First-principles data

We ran r2SCAN on the (001) surface of Rb2Si4O9 in P-1 and found that its ionization energy is 5.74 eV.
We ran r2SCAN on a (11-20)-oriented NaGa3N3H surface in P3m1, trigonal and found that its ionization energy is 3.67 eV.
When a (311)-oriented CoAl5Te3O18 surface in C2/m, monoclinic (no spin) is calculated with r2SCAN, the ionization energy is 6.54 eV.
We ran r2SCAN+rVV10 on a (110)-oriented chalcopyrite ZnGeAs2 surface and found that its ionization energy is 5.18 eV.
When a (111)-oriented Sr6Sn2NF surface in Fm-3m, cubic is calculated with r2SCAN, the ionization energy is 2.96 eV.
When a (132)-oriented Sc10O6Se9 surface in C2/m, monoclinic is calculated with r2SCAN+rVV10, the ionization energy is 5.34 eV.
We ran r2SCAN+rVV10 on a (110)-oriented half-Heusler HfCoBi surface in F-43m, cubic (no spin) and found that its ionization energy is 4.18 eV.
We ran r2SCAN+rVV10 on a (110)-oriented Ga2SnTe surface in I-42d, tetragonal and found that its ionization energy is 4.64 eV.
We ran r2SCAN on the (100) surface of CaC2 in Pa-3 and found that its ionization energy is 5.58 eV.
We ran r2SCAN on a (010)-oriented SnGe3O8 surface in Immm, orthorhombic and found that its ionization energy is 7.70 eV.
When a (001)-oriented Ca3Ag4I10 surface in P-1, triclinic is calculated with r2SCAN, the ionization energy is 6.51 eV.
We ran r2SCAN on a (011)-oriented Y2BiSe4 surface in Imma, orthorhombic and found that its ionization energy is 4.21 eV.
We ran r2SCAN on a (010)-oriented Cs2HfGe3O9 surface in P212121, orthorhombic and found that its ionization energy is 4.73 eV.
When the (121) surface of YAlSe2S in Pnma is calculated with r2SCAN+rVV10, the ionization energy is 6.10 eV.
We ran r2SCAN on a (11-20)-oriented AlSiCN surface in P3m1, trigonal and found that its ionization energy is 5.35 eV.
We ran r2SCAN on a (100)-oriented CsTaAs2 surface in I-42d, tetragonal and found that its ionization energy is 3.71 eV.
We ran r2SCAN on the (20-1) surface of Ga4Ge3O12 in C2/m and found that its ionization energy is 6.47 eV.
When a (001)-oriented BiInS3 surface in Pnma, orthorhombic is calculated with r2SCAN+rVV10, the ionization energy is 6.18 eV.
When a (100)-oriented Tl2Ag2TeS surface in P21/m, monoclinic is calculated with r2SCAN+rVV10, the ionization energy is 4.33 eV.
When a (100)-oriented Rb2CdZn4As4 surface in Cmcm, orthorhombic is calculated with r2SCAN, the ionization energy is 2.82 eV.
When a (001)-oriented K2CdZn2GeTe6 surface in C2/c, monoclinic is calculated with r2SCAN, the ionization energy is 4.71 eV.
When a (11-20)-oriented Mg7Cd3Se2S8 surface in P3m1, trigonal is calculated with r2SCAN, the ionization energy is 5.94 eV.
We ran r2SCAN on a (010)-oriented LiCdTiNbO6 surface in Pc, monoclinic and found that its ionization energy is 6.79 eV.
When a (100)-oriented Si(SeO3)2 surface in P42/m, tetragonal is calculated with r2SCAN+rVV10, the ionization energy is 8.17 eV.
We ran r2SCAN on the (100) surface of Ca2Zr3O8 in C2/m and found that its ionization energy is 4.63 eV.
We ran r2SCAN+rVV10 on a (210)-oriented Zn2SiO4 phase III surface and found that its ionization energy is 7.34 eV.
When a (10-1)-oriented Cu2Ta4O11 surface in C2/c, monoclinic is calculated with r2SCAN+U, the ionization energy is 6.48 eV.
When the (100) surface of Cu3TaTe4 in P-43m is calculated with r2SCAN+rVV10, the ionization energy is 4.53 eV.
We ran r2SCAN on a (0001)-oriented La4Ti3O12 surface in R-3, rhombohedral and found that its ionization energy is 5.50 eV.
When the (116) surface of Be2PdSe2S in P-4m2 is calculated with r2SCAN, the ionization energy is 5.78 eV.
When a (100)-oriented MgZnSb4 surface in P21/c, monoclinic is calculated with r2SCAN+rVV10, the ionization energy is 4.53 eV.
We ran r2SCAN on the (011) surface of MgAlSiP3 in C222 and found that its ionization energy is 5.61 eV.